Calculations on Ba on Hf's site next to N on O's site in monoclinic HfO2 (P21/c) (charge +2, spin 1/2, on the O site with 3 Hf at a mean 2.08 Å, about C1 symmetry, nucleus: Hf with 7 O at 2.06 to 2.23 Å and 1 N at 2.67 Å, 2.67 Å from the atom with the most spin) with DFT-HSE06 yield a spin-up minus spin-down electron count in the atom's Voronoi cell of 0.013 electrons, an atomic p spin population ρ_p (PAW sphere) of 0.001 electrons and a d-orbital spin population in the atom's PAW sphere of 0.012 electrons.

With DFT-HSE06, we obtain for an O_{C}-Si_{C} pair in 4H-silicon carbide (4H polytype, charge +1, spin 1/2, on the hexagonal site of C and the quasi-cubic site of C, about Cs symmetry, nucleus: Si with 3 C at 1.87 Å, with the most spin) (remark: this charge is never the stable one) a spin-up minus spin-down electron count in the atom's Voronoi cell of 0.477 electrons, a spin-up minus spin-down s occupation in the atom's PAW sphere of 0.045 electrons, an atomic p spin population ρ_p (PAW sphere) of 0.194 electrons and a d-orbital spin population in the atom's PAW sphere of 0.001 electrons.